DFT results

Mg₂Rh(110) surface (I4/mmm) (6.7 Å slab) was studied in PBEsol, where its density of states within about 0.2 eV of the Fermi level equals 0.489 states/eV per atom.
A (110) film of SrCaAuAg (about 8 Å thick, with Hg for the outermost Ag) was studied in HISS, where its density of states within about 0.2 eV of the Fermi level equals 0.692 states/eV per atom.
Within HSE06, Nb₃Ru (Immm) is found to have a density of states within about 0.2 eV of the Fermi level of 0.472 states/eV per atom and a mean Fermi velocity of 6.415 10⁵ m/s.
Within PBEsol, a (110) film of Rb3Bi (about 10 Å thick) is found to have a density of states within about 0.2 eV of the Fermi level of 0.809 states/eV per atom.
Within r2SCAN, IrIn₂(101) surface (I4/mcm) (6.4 Å slab) is found to have a density of states within about 0.2 eV of the Fermi level of 0.470 states/eV per atom.
Within r2SCAN+rVV10, NbFeGe(001) surface (Pnma) (10.5 Å slab) is found to have a density of states within about 0.2 eV of the Fermi level of 0.598 states/eV per atom, a spin polarisation near the Fermi level of -11.94 % and a largest spin moment on one atom of 2.880 μB.
Cu₂Al(101̄0) surface (P3̄m1) (14.2 Å slab) was studied in PBEsol (remark: doubtful: the cells may differ in a second way, such as a distortion that only some of them made, so their differences needn't come from the stated change), where its density of states within about 0.2 eV of the Fermi level equals 0.319 states/eV per atom.
Ba₂PtAl(112̄0) surface (R3m) (8.9 Å slab) was studied in WC, where its density of states within about 0.2 eV of the Fermi level equals 0.727 states/eV per atom.
SrLaTeSe(112̄0) surface (R3m) (4.4 Å slab) was studied in r2SCAN+rVV10, where its density of states within about 0.2 eV of the Fermi level equals 0.933 states/eV per atom.
Within HSE06, a (11-20) film of SrIrNiZn (thickness: approx. 8 Å) is found to have a density of states within about 0.2 eV of the Fermi level of 0.440 states/eV per atom.
The (110) surface of MoFe2Pt3 (P4/mmm) (5.7 Å film) was studied in PBEsol, where its density of states within about 0.2 eV of the Fermi level equals 1.010 states/eV per atom, its spin polarisation near the Fermi level equals -37.01 % and its largest spin moment on one atom equals 3.165 μB.
Within HSE06, Y₂AgSe (Cmcm) is found to have a density of states within about 0.2 eV of the Fermi level of 0.431 states/eV per atom.
Within rev-vdW-DF2, TaWN (P4/nmm) is found to have a density of states within about 0.2 eV of the Fermi level of 0.259 states/eV per atom.
Within r2SCAN, Mo3RuCo2Si3 (P3m1) is found to have a density of states within about 0.2 eV of the Fermi level of 0.593 states/eV per atom.
BaAl2Ge2 (I4/mmm) was studied in r2SCAN, where its density of states within about 0.2 eV of the Fermi level equals 0.184 states/eV per atom.
CoAuSn₄(101) surface (P4/mmm) (11.1 Å slab) was studied in HSE06, where its density of states within about 0.2 eV of the Fermi level equals 0.339 states/eV per atom.
Within PBEsol, the (101) surface of Mg5Y (P4/mmm) (6.7 Å film) (remark: doubtful) is found to have a density of states within about 0.2 eV of the Fermi level of 0.938 states/eV per atom.
Within HSE12s, V₂CGe(112̄0) surface (R3m) (8.8 Å slab) is found to have a density of states within about 0.2 eV of the Fermi level of 0.435 states/eV per atom.
Within r2SCAN, D019 WIr₃(101̄0) surface (P6₃/mmc) (14.3 Å slab) (remark: doubtful) is found to have a density of states within about 0.2 eV of the Fermi level of 0.677 states/eV per atom.
Ca3Mg4 (I4/mmm) was studied in PBEsol (remark: doubtful), where its density of states within about 0.2 eV of the Fermi level equals 0.608 states/eV per atom.
HfV₃C₄ (R3̄m) was studied in HSE12s, where its density of states within about 0.2 eV of the Fermi level equals 0.378 states/eV per atom.
Within r2SCAN+SOC, YHf₂Rh₃(101) surface (P4/mmm) (9.2 Å slab) is found to have a density of states within about 0.2 eV of the Fermi level of 0.702 states/eV per atom.
Within PBEsol, PdZrAs₂(100) surface (P4/nmm) (9.7 Å slab) is found to have a density of states within about 0.2 eV of the Fermi level of 0.642 states/eV per atom.
Within PBEsol, Ba₃Mg₄La(110) surface (P4/mmm) (14.6 Å slab) is found to have a density of states within about 0.2 eV of the Fermi level of 1.145 states/eV per atom.
A sheet of TiMoSe₄ (C2/m) (2-layer) was studied in MS1, where its density of states within about 0.2 eV of the Fermi level equals 0.525 states/eV per atom.
A (100) film of CaMn₂NP (roughly 7 angstroms thick, using the ordered phase's crystallographic axes) was studied in PBEsol, where its density of states within about 0.2 eV of the Fermi level equals 0.648 states/eV per atom, its spin polarisation near the Fermi level equals -2.40 % and its largest spin moment on one atom equals 1.920 μB.
Within BEEF-vdW, Hf₅NbRu₆(001) surface (Immm) (13.6 Å slab) is found to have a density of states within about 0.2 eV of the Fermi level of 0.549 states/eV per atom.
Within HSE06, Nb₂Fe (I4/mmm) is found to have a density of states within about 0.2 eV of the Fermi level of 0.428 states/eV per atom, a spin polarisation near the Fermi level of 5.27 % and a largest spin moment on one atom of 2.651 μB.
Ca₅LaN₄(100) surface (C2/m) (7.6 Å slab) was studied in HSE06, where its density of states within about 0.2 eV of the Fermi level equals 0.319 states/eV per atom.
Y₄Sc₃(101) surface (I4/mmm) (6.8 Å slab) was studied in r2SCAN, where its density of states within about 0.2 eV of the Fermi level equals 1.902 states/eV per atom.
Hf₅Ru₄In(110) surface (P4/mmm) (6.7 Å slab) was studied in r2SCAN, where its density of states within about 0.2 eV of the Fermi level equals 0.799 states/eV per atom.
Within PBEsol, RhCo₂Ni(100) surface (I4/mmm) (7.1 Å slab) is found to have a density of states within about 0.2 eV of the Fermi level of 1.296 states/eV per atom, a spin polarisation near the Fermi level of -61.19 % and a largest spin moment on one atom of 2.004 μB.